HSE06 on r²SCAN geometries predicts that an O atom (bonded to 3 Ga at 1.80 to 1.95 Å) in amorphous GaZnO_x (Ga/Zn = 5/1) (melt-quench model no. 7, without defects) (remark: such values missed their lab check; a learned potential made the glass) has a ¹⁷O quadrupole coupling C_Q (eQV_zz/h) of 5.47 MHz.
HSE06 on r²SCAN geometries predicts that an O atom (bonded to 3 In and 1 Zn at 2.02 to 2.38 Å) in amorphous InZnO_x (In/Zn = 2/1) (melt-quench model no. 7, without defects) (remark: such values missed their lab check; a learned potential made the glass) has a ¹⁷O quadrupole coupling C_Q (eQV_zz/h) of 4.34 MHz.
DFT (r2SCAN) gives an O atom (bonded to 4 In; 3.89 Å from the defect) at an O vacancy holding two H (charge 0; as two H on metals; the missing O was bonded to 3 In; nearest metals In at 1.8 Å, In at 2.3 Å, In at 2.4 Å, In at 3.1 Å and In at 3.3 Å) in amorphous In-Zn oxide (In:Zn = 5:1) (remark: such values missed their lab check; a learned potential made the glass) a ¹⁷O quadrupole coupling C_Q (eQV_zz/h) of 2.44 MHz and a quadrupole asymmetry parameter η of 0.64.
DFT (r2SCAN) gives an O atom (bonded to 3 In and 1 Ga; 2.83 Å from the defect) at an O vacancy holding one H (charge -1; as H on metal; the missing O was bonded to 2 In, 1 Ga and 1 Zn; nearest metals In at 2.0 Å, In at 2.2 Å, Zn at 2.5 Å, Ga at 3.0 Å and Zn at 3.1 Å) in a-InGaZnO (In:Ga:Zn = 2:1:3) (remark: such values missed their lab check; a learned potential made the glass; metals trap two of the electrons, and in HSE06 such forms are almost never as stable as charge +1; the sign means little, as η is near 1) a ¹⁷O quadrupole coupling C_Q (eQV_zz/h) of 3.12 MHz and a quadrupole asymmetry parameter η of 0.93.
LAK on r²SCAN geometries gives an O atom (bonded to 3 Ga; 2.77 Å from the defect) at an O vacancy (charge 0; the missing O was bonded to 2 Ga and 1 Zn; nearest metals Ga at 1.6 Å, Ga at 1.9 Å, Zn at 2.6 Å, Ga at 3.0 Å and Ga at 3.1 Å) in amorphous In-Ga-Zn oxide (In:Ga:Zn = 1:2:1) (remark: such values missed their lab check; a learned potential made the glass) a ¹⁷O quadrupole coupling C_Q (eQV_zz/h) of 5.77 MHz.
LAK on r²SCAN geometries gives an O atom (bonded to 2 In and 1 Ga; 3.60 Å from the defect) at interstitial H (charge -1; as H on metal; nearest metals In at 1.8 Å, In at 1.9 Å, In at 3.1 Å, In at 3.3 Å and Ga at 3.4 Å) in a-InGaZnO (In:Ga:Zn = 3:1:1) (remark: such values missed their lab check; a learned potential made the glass; usually not the lowest form at this charge) a ¹⁷O quadrupole coupling C_Q (eQV_zz/h) of 3.74 MHz.
DFT (r2SCAN) predicts that an O atom (bonded to 2 Ga and 1 Zn at 1.83 to 2.12 Å) in amorphous Ga-Zn oxide (Ga:Zn = 2:1) (defect-free, quenched sample 6) (remark: such values missed their lab check; a learned potential made the glass) has a ¹⁷O quadrupole coupling C_Q (eQV_zz/h) of 4.01 MHz and a quadrupole asymmetry parameter η of 0.85.
HSE06 on r²SCAN geometries predicts that an O atom (bonded to 1 In and 2 Ga at 1.87 to 2.05 Å) in amorphous InGaO_x (In/Ga = 1/2) (melt-quench model no. 5, without defects) (remark: such values missed their lab check; a learned potential made the glass) has a ¹⁷O quadrupole coupling C_Q (eQV_zz/h) of 4.27 MHz.
HSE06 on r²SCAN geometries predicts that an O atom (bonded to 4 In; to 3 In without the defect; 3.97 Å from the defect) at interstitial H (charge -1; as H on metal; nearest metals Ga at 1.5 Å, In at 2.3 Å, Ga at 3.4 Å, Ga at 3.7 Å and Zn at 3.8 Å) in a-InGaZnO (In:Ga:Zn = 3:2:1) (remark: such values missed their lab check; a learned potential made the glass; usually not the lowest form at this charge; includes a lasting rearrangement of the glass; the sign means little, as η is near 1) has a ¹⁷O quadrupole coupling C_Q (eQV_zz/h) of -2.58 MHz.
DFT (r2SCAN) predicts that an O atom (bonded to 1 In and 3 Zn; 3.00 Å from the defect) at an O vacancy (charge +2; the missing O was bonded to 2 In and 2 Zn; nearest metals Zn at 2.2 Å, Zn at 2.7 Å, In at 2.8 Å, In at 3.0 Å and Zn at 3.1 Å) in amorphous InZnO_x (In/Zn = 1/2) (remark: such values missed their lab check; a learned potential made the glass) has a ¹⁷O quadrupole coupling C_Q (eQV_zz/h) of -3.52 MHz and a quadrupole asymmetry parameter η of 0.50.
LAK on r²SCAN geometries gives an O atom (bonded to 1 In, 1 Ga and 1 Zn; 1.54 Å from the defect) at interstitial H (charge -1; as a hydroxyl; nearest metals Zn at 2.3 Å, Zn at 2.4 Å, In at 2.6 Å, Ga at 2.6 Å and Ga at 2.7 Å) in a-InGaZnO (In:Ga:Zn = 2:3:1) (remark: such values missed their lab check; a learned potential made the glass; metals trap two of the electrons, and in HSE06 such forms are almost never as stable as charge +1; includes a lasting rearrangement of the glass) a ¹⁷O quadrupole coupling C_Q (eQV_zz/h) of -3.53 MHz.
LAK on r²SCAN geometries gives an O atom (bonded to 2 In and 1 Ga; 3.29 Å from the defect) at an O vacancy (charge 0; the missing O was bonded to 4 In; nearest metals In at 1.6 Å, In at 2.2 Å, In at 2.2 Å, In at 2.6 Å and In at 3.6 Å) in amorphous InGaO_x (In/Ga = 2/1) (remark: such values missed their lab check; a learned potential made the glass) a ¹⁷O quadrupole coupling C_Q (eQV_zz/h) of 4.85 MHz.
LAK on r²SCAN geometries predicts that an O atom (bonded to 2 In and 2 Zn; 3.71 Å from the defect) at two interstitial H from a split H2 (charge 0; as one H on metal and a hydroxyl; the metals nearest to either H are In at 1.7 Å, Zn at 2.5 Å, Ga at 2.6 Å, In at 2.6 Å and Ga at 3.0 Å) in a-InGaZnO (In:Ga:Zn = 2:1:1) (remark: such values missed their lab check; a learned potential made the glass; the structure isn't a minimum in HSE06; the sign means little, as η is near 1) has a ¹⁷O quadrupole coupling C_Q (eQV_zz/h) of -3.27 MHz.
LAK on r²SCAN geometries gives an O atom (neighbours Ga at 1.81 Å (which has 4 O), Zn at 1.97 Å (5 O), In at 2.12 Å (4 O); 3.86 Å from the defect) at interstitial H (charge -1; as H on metal; nearest metals In at 1.8 Å, In at 2.2 Å, Zn at 2.4 Å, Ga at 3.1 Å and Ga at 3.3 Å) in amorphous InGaZnO4 (remark: such values missed their lab check; a learned potential made the glass; usually not the lowest form at this charge; includes a lasting rearrangement of the glass) a ¹⁷O quadrupole coupling C_Q (eQV_zz/h) of 5.16 MHz and a quadrupole asymmetry parameter η of 0.40.
LAK on r²SCAN geometries predicts that an O atom (bonded to 3 Ga; 3.77 Å from the defect) at interstitial H (charge -1; as a hydroxyl; nearest metals Zn at 2.2 Å, Ga at 2.5 Å, Zn at 2.5 Å, Zn at 2.7 Å and Ga at 3.0 Å) in amorphous GaZnO_x (Ga/Zn = 1/1) (remark: such values missed their lab check; a learned potential made the glass; metals trap two of the electrons) has a ¹⁷O quadrupole coupling C_Q (eQV_zz/h) of 5.61 MHz.
DFT (r2SCAN) predicts that an O atom (bonded to 3 Ga; 3.10 Å from the defect) at an O vacancy holding one H (charge +1; as H on metal; the missing O was bonded to 1 In and 2 Ga; nearest metals Ga at 1.7 Å, Ga at 1.8 Å, In at 2.6 Å, Ga at 3.3 Å and In at 3.7 Å) in amorphous InGaO_x (In/Ga = 1/5) (remark: such values missed their lab check; a learned potential made the glass) has a ¹⁷O quadrupole coupling C_Q (eQV_zz/h) of 5.37 MHz and a quadrupole asymmetry parameter η of 0.39.
LAK on r²SCAN geometries gives an O atom (bonded to 3 In; 2.52 Å from the defect) at an O vacancy holding two H (charge 0; as two H on metals; the missing O was bonded to 3 In; nearest metals In at 2.2 Å, In at 2.3 Å, In at 2.4 Å, In at 3.2 Å and In at 3.2 Å) in amorphous form of In2O3 (remark: such values missed their lab check; a learned potential made the glass) a ¹⁷O quadrupole coupling C_Q (eQV_zz/h) of 4.73 MHz.
LAK on r²SCAN geometries predicts that an O atom (bonded to 3 In and 1 Ga; 2.73 Å from the defect) at an O vacancy holding two H (charge +2; as one H on metal and a hydroxyl; the missing O was bonded to 3 In and 1 Ga; nearest metals Ga at 2.0 Å, In at 2.1 Å, In at 2.2 Å, In at 2.4 Å and In at 3.6 Å) in amorphous In-Ga oxide (In:Ga = 3:1) (remark: such values missed their lab check; a learned potential made the glass) has a ¹⁷O quadrupole coupling C_Q (eQV_zz/h) of -2.46 MHz.
LAK on r²SCAN geometries gives an O atom (bonded to 1 Ga and 2 Zn; 2.43 Å from the defect) at interstitial H (charge +1; as a hydroxyl; nearest metals In at 2.7 Å, In at 2.8 Å, Zn at 2.9 Å, Zn at 2.9 Å and Ga at 3.1 Å) in amorphous In-Ga-Zn oxide (In:Ga:Zn = 1:1:2) (remark: such values missed their lab check; a learned potential made the glass) a ¹⁷O quadrupole coupling C_Q (eQV_zz/h) of -4.28 MHz.
DFT (r2SCAN) predicts that an O atom (bonded to 1 In and 2 Zn; 2.79 Å from the defect) at an O vacancy (charge +2; the missing O was bonded to 3 In and 1 Ga; nearest metals In at 2.4 Å, In at 2.5 Å, Ga at 2.6 Å, In at 2.8 Å and Zn at 3.4 Å) in a-InGaZnO (In:Ga:Zn = 5:1:6) (remark: such values missed their lab check; a learned potential made the glass) has a ¹⁷O quadrupole coupling C_Q (eQV_zz/h) of 4.21 MHz and a quadrupole asymmetry parameter η of 0.54.
DFT (r2SCAN) gives an O atom (bonded to 1 In and 2 Ga; 2.58 Å from the defect) at an O vacancy (charge +2; the missing O was bonded to 3 Ga; nearest metals Ga at 2.2 Å, Ga at 2.2 Å, Ga at 2.8 Å, Ga at 2.9 Å and Ga at 3.5 Å) in amorphous InGaO_x (In/Ga = 1/1) (remark: such values missed their lab check; a learned potential made the glass) a ¹⁷O quadrupole coupling C_Q (eQV_zz/h) of 5.53 MHz and a quadrupole asymmetry parameter η of 0.73.
DFT (r2SCAN) gives an O atom (bonded to 3 Ga; 3.06 Å from the defect) at an O vacancy holding one H (charge -1; as H on metal; the missing O was bonded to 1 In and 3 Ga; nearest metals Ga at 1.8 Å, Ga at 2.0 Å, In at 2.5 Å, Ga at 2.5 Å and Ga at 3.1 Å) in amorphous In-Ga-Zn oxide (In:Ga:Zn = 1:4:1) (remark: such values missed their lab check; a learned potential made the glass; metals trap two of the electrons, and in HSE06 such forms are almost never as stable as charge +1) a ¹⁷O quadrupole coupling C_Q (eQV_zz/h) of 4.40 MHz and a quadrupole asymmetry parameter η of 0.33.
LAK on r²SCAN geometries predicts that an O atom (bonded to 3 Ga; 3.77 Å from the defect) at an O vacancy holding one H (charge +1; as H on metal; the missing O was bonded to 3 Ga; nearest metals Ga at 1.7 Å, Ga at 1.9 Å, Ga at 2.8 Å, Ga at 2.9 Å and Ga at 3.2 Å) in amorphous Ga2O3 (remark: such values missed their lab check; a learned potential made the glass) has a ¹⁷O quadrupole coupling C_Q (eQV_zz/h) of 4.57 MHz.